DFT results

1. WPt3 [I4/mmm, no. 139], (100) face, 9.8 Å thin film: EAM (force field) specific surface energy 2.18 J m-2
2. Ba2P [R-3m, no. 166], (10-11) face, 15.6 Å thin film: MS2 work function 1.92 eV